{"compound": "CuMg3O4", "space_group": "Pm-3m", "system": "(001) biaxial strain, ε∥ = +1%, ε⊥ = 0", "method": "DFT-LDA", "density of states within about 0.2 eV of the Fermi level [states/eV per atom]": 0.173}
{"compound": "GeIr3PtSi3", "space_group": "Pm", "method": "GGA-PBEsol", "density of states within about 0.2 eV of the Fermi level [states/eV per atom]": 0.254}
{"compound": "Ni2In-type Cu2In", "system": "at a pressure of 10 GPa", "method": "MS2", "density of states within about 0.2 eV of the Fermi level [states/eV per atom]": 0.162}
{"compound": "AlCu2Ni", "space_group": "R-3m", "method": "DFT-LDA", "density of states within about 0.2 eV of the Fermi level [states/eV per atom]": 0.601, "mean Fermi velocity [10⁵ m/s]": 4.416}
{"compound": "NbO4V", "space_group": "Cmmm", "system": "(001) plane strained biaxially by +1%", "method": "GGA-PBEsol", "density of states within about 0.2 eV of the Fermi level [states/eV per atom]": 0.523, "spin polarisation near the Fermi level [%]": 81.43, "largest spin moment on one atom [μB]": 1.468, "energy relative to the unstrained cell [meV/atom]": 2.341, "mean in-plane stress, positive in tension [GPa]": 3.711}
{"compound": "anti-CdI2-type OTi2", "space_group": "P-3m1", "system": "(0001) biaxial strain, ε∥ = +1.5%, ε⊥ = 0", "method": "GGA-PBE", "density of states within about 0.2 eV of the Fermi level [states/eV per atom]": 0.375}
{"compound": "hcp Zr", "system": "at a pressure of 2 GPa", "method": "GGA-PBEsol", "density of states within about 0.2 eV of the Fermi level [states/eV per atom]": 1.002, "Drude plasma energy (mean over directions) [eV]": 4.262, "Drude plasma energy (in the basal plane) [eV]": 4.064, "Drude plasma energy (along c) [eV]": 4.631, "resistivity times mean free path, ρλ (mean over directions) [10⁻¹⁶ Ω m²]": 12.04, "resistivity times mean free path, ρλ (in the basal plane) [10⁻¹⁶ Ω m²]": 14.26}
{"compound": "Au2BaO4Pb", "space_group": "C2/m", "method": "GGA-PBE", "remark": "doubtful", "density of states within about 0.2 eV of the Fermi level [states/eV per atom]": 0.185}
{"compound": "MoReS3Se", "space_group": "P3m1", "method": "rSCAN", "density of states within about 0.2 eV of the Fermi level [states/eV per atom]": 0.377, "spin polarisation near the Fermi level [%]": 55.47, "largest spin moment on one atom [μB]": 0.671}
{"compound": "AlAuGa", "space_group": "F-43m", "method": "revPBE", "density of states within about 0.2 eV of the Fermi level [states/eV per atom]": 0.306, "mean Fermi velocity [10⁵ m/s]": 10.99}
{"compound": "PdPt", "space_group": "R-3m", "method": "WC", "density of states within about 0.2 eV of the Fermi level [states/eV per atom]": 1.761, "mean Fermi velocity [10⁵ m/s]": 3.615}
{"compound": "Ni3PdIn2", "space_group": "I4mm", "method": "GGA-PBEsol", "density of states within about 0.2 eV of the Fermi level [states/eV per atom]": 0.521}
{"compound": "AgAuO", "space_group": "P4/mmm", "system": "at 2.5 GPa", "method": "GGA-PBE", "density of states within about 0.2 eV of the Fermi level [states/eV per atom]": 0.233, "mean Fermi velocity [10⁵ m/s]": 7.590}
{"compound": "Fe3Zn4", "space_group": "C2/m", "method": "revPBE", "density of states within about 0.2 eV of the Fermi level [states/eV per atom]": 0.549, "spin polarisation near the Fermi level [%]": -29.86, "largest spin moment on one atom [μB]": 2.270}
{"compound": "GeSiTa6", "space_group": "Pm-3", "system": "(001) plane strained biaxially by +2%", "method": "DFT-LDA", "density of states within about 0.2 eV of the Fermi level [states/eV per atom]": 1.051}
{"compound": "TaNbC2", "space_group": "P-6m2", "method": "DFT-LDA", "density of states within about 0.2 eV of the Fermi level [states/eV per atom]": 0.789, "mean Fermi velocity [10⁵ m/s]": 3.482, "shear modulus (Hill average) [GPa]": 129.5, "Young's modulus (Hill average) [GPa]": 341.1, "elastic constant C11 [GPa]": 524.0, "elastic constant C12 [GPa]": 193.5}